First-principles data

U2Ni21B6 in Fm-3m by r²SCAN → optical reflectivity R at 450 nm 56 %, optical reflectivity R at 550 nm 58 %, optical reflectivity R at 633 nm 58 %, optical reflectivity R at 650 nm 60 %